According to r²SCAN+rVV10, the reaction HfCp(NMe2)3 → Hf(C5H5)(NMe2)2* + NMe2* (HfCp(NMe2)3 = (cyclopentadienyl)tris(dimethylamido)hafnium) at a full inhibitor layer of butanethiol (bound by BuSH → C4H9* + S* + ½ H2; 2.7 per nm²) on bare W(110) (1.48 nm² cell) (remark: an unconfirmed saddle; the inhibitors move aside, over an unknown barrier) has a Bader net atomic charge of the reacting W at the saddle point of 0.49 e, a Bader net atomic charge of the reacting Hf at the saddle point of 2.28 e and a Bader net atomic charge of the reacting N at the saddle point of -1.17 e.